Computed values

- vapor-phase Ir(NH<sub>2</sub>)<sub>2</sub> splitting into neutral Ir(NH<sub>2</sub>) and NH<sub>2</sub> fragments: B2GP-PLYP-D3(BJ)//ωB97X-D3(BJ) (remark: not checked against measurements) bond dissociation energy at 0 K 3.67 eV
- gas-phase ZrF<sub>2</sub>Cl<sub>2</sub> fragmenting into ZrFCl<sub>2</sub> and atomic fluorine: r2SCAN-D4//ωB97X-D3(BJ) (remark: not checked against measurements) bond dissociation energy at 0 K 6.58 eV
- vapor-phase FeH<sub>2</sub>(CO)<sub>2</sub> splitting into neutral FeH<sub>2</sub>(CO) and CO fragments: r2SCAN-D4//ωB97X-D3(BJ) (remark: not checked against measurements; a ground state's spin is unsure) bond dissociation energy at 0 K 2.05 eV
- gas-phase dissociation IrCp(CO)(SMe2) → IrCp(CO) + Me2S: B2GP-PLYP-D3(BJ)//ωB97X-D3(BJ) (remark: not checked against measurements; a ground state's spin is unsure) bond dissociation energy at 0 K 2.49 eV
- gas-phase RuO<sub>2</sub>Cl<sub>2</sub> fragmenting into RuO<sub>2</sub>Cl and atomic chlorine: r2SCAN-D4//ωB97X-D3(BJ) (remark: not checked against measurements) bond dissociation energy at 0 K 2.54 eV
- gas-phase HfOF<sub>2</sub> fragmenting into HfF<sub>2</sub> and atomic oxygen: r2SCAN-D4//ωB97X-D3(BJ) (remark: not checked against measurements; the spin-orbit correction may lower a closed shell slightly too much) bond dissociation energy at 0 K 7.10 eV
- gas-phase dissociation GeF4(SMe2) → GeF4 + Me2S: r2SCAN-D4//ωB97X-D3(BJ) (remark: not checked against measurements) bond dissociation energy at 0 K 0.59 eV
- vapor-phase SiCl<sub>2</sub>(SH) splitting into neutral SiCl<sub>2</sub> and SH fragments: CCSD(T)//ωB97X-D3(BJ) (remark: not checked against measurements) bond dissociation energy at 0 K 1.96 eV
- gas-phase CBr<sub>2</sub>I fragmenting into CBrI and atomic bromine: ωB97M-V//ωB97X-D3(BJ) (remark: not checked against measurements) bond dissociation energy at 0 K 2.36 eV
- loss of one Mg atom from Mg(SH) to give SH in the gas phase: r2SCAN-D4//ωB97X-D3(BJ) (remark: not checked against measurements) bond dissociation energy at 0 K 2.24 eV
- gas-phase CHF<sub>3</sub> fragmenting into CHF<sub>2</sub> and atomic fluorine: r2SCAN-D4//ωB97X-D3(BJ) (remark: not checked against measurements) bond dissociation energy at 0 K 5.28 eV
- gas-phase dissociation InCl(OEt) → In(OEt) + Cl: ωB97M-V//ωB97X-D3(BJ) (remark: not checked against measurements) bond dissociation energy at 0 K 2.04 eV
- loss of one Re atom from Re(NH<sub>2</sub>) to give NH<sub>2</sub> in the gas phase: ωB97M-V//ωB97X-D3(BJ) (remark: not checked against measurements) bond dissociation energy at 0 K 2.64 eV
- gas-phase GaClI fragmenting into GaCl and atomic iodine: CCSD(T)//ωB97X-D3(BJ) (remark: not checked against measurements) bond dissociation energy at 0 K 0.80 eV
- vapor-phase TiF(OH) splitting into neutral TiF and OH fragments: CCSD(T)//ωB97X-D3(BJ) (remark: not checked against measurements) bond dissociation energy at 0 K 5.45 eV
- the gas-phase dissociation AlCpH → AlH + Cp: r2SCAN-D4//ωB97X-D3(BJ) (remark: not checked against measurements) bond dissociation energy at 0 K 2.39 eV